| compound | space group | system | theory | remark | isotropic ²⁹Si hyperfine coupling a [MHz] | axial ²⁹Si hyperfine coupling b (A∥ = a + 2b) [MHz] |
|---|---|---|---|---|---|---|
| HfSiO4 | I41/amd | Si on Hf's site next to a vacancy of O, charge -1, spin 1/2, about C1 symmetry, nucleus: Si with 3 O at 1.74 to 1.76 Å, part of the defect and with the most spin | DFT-HSE06 | the isotropic part lacks core polarization | -2406 | -49.4 |